Simulation summary

NiSi₂ (nickel disilicide) [Fm3̄m], Pt solute, rich limits set by the pure elements or spontaneous vacancies, ignoring other compounds; r²SCAN (remark: this method missed its lab check; may not be converged with the cell's size; this route is in doubt); Q (V_Si mechanism, equilibrium, Ni-rich, from the most stable site) 2.16 eV; activation energy for Si-vacancy-mediated diffusion at equilibrium under Si-rich conditions, referenced to the most stable site 2.32 eV
TaSi2 [P6222], dissolved Ca, rich limits set by the pure elements or spontaneous vacancies, ignoring other compounds; r²SCAN (remark: this method missed its lab check); Q (V_Si mechanism, equilibrium, Ta-rich, from the most stable site) 1.90 eV; activation energy for Si-vacancy-mediated diffusion at equilibrium under Si-rich conditions, referenced to the most stable site 4.54 eV
RuSi (ruthenium monosilicide) [Pm3̄m], Ni solute, rich limits set by the pure elements or spontaneous vacancies, ignoring other compounds; r²SCAN (remark: this method missed its lab check; may not be converged with the cell's size; this route is in doubt); Q (V_Si mechanism, equilibrium, Ru-rich, from the most stable site) 3.10 eV; activation energy for Si-vacancy-mediated diffusion at equilibrium under Si-rich conditions, referenced to the most stable site 3.83 eV
RhSi [Pnma], dissolved Ir, rich limits set by the pure elements or spontaneous vacancies, ignoring other compounds; PBEsol on r²SCAN geometries (remark: the same calculation in r2SCAN missed its lab check; may not be converged with the cell's size; this route is in doubt); Q (V_Si mechanism, equilibrium, Rh-rich, from the most stable site) 3.64 eV; activation energy for Si-vacancy-mediated diffusion at equilibrium under Si-rich conditions, referenced to the most stable site 8.95 eV
TiSi₂ (titanium disilicide) [Cmcm], Be solute, rich limits set by the pure elements or spontaneous vacancies, ignoring other compounds; PBEsol on r²SCAN geometries (remark: the same calculation in r2SCAN missed its lab check); Q (V_Si mechanism, equilibrium, Ti-rich, from the most stable site) 1.31 eV; activation energy for Si-vacancy-mediated diffusion at equilibrium under Si-rich conditions, referenced to the most stable site 2.32 eV
NbSi2 [P6222], dissolved Be, rich limits set by the pure elements or spontaneous vacancies, ignoring other compounds; optB86b-vdW on r²SCAN geometries (remark: the same calculation in r2SCAN missed its lab check); Q (V_Si mechanism, equilibrium, Nb-rich, from the most stable site) 2.52 eV; activation energy for Si-vacancy-mediated diffusion at equilibrium under Si-rich conditions, referenced to the most stable site 3.32 eV